DFT results

We ran r2SCAN on Ga2PtBa (#63) and found that its elastic constant C44 is 22.1 GPa, its elastic constant C55 is 46.4 GPa and its elastic constant C66 is 12.6 GPa.
We ran r2SCAN shifted to the HSE06 gap on CaRaGe (#129) and found that its ordinary-ray index of refraction at a wavelength of 589 nm is 4.38 and its refractive index along the c axis at 589 nm is 5.00.
We ran r2SCAN on Ga3PtScY2Ge2 (#38) and found that its ρ × λ (worst axis) is 22.6 ×10⁻¹⁶ Ω m².
When CeCdAsN (P4/nmm) is calculated with r2SCAN, the electron mass m* in the basal (ab) plane is 7.4 m_e and the c-axis electron effective mass is 4.5 m_e.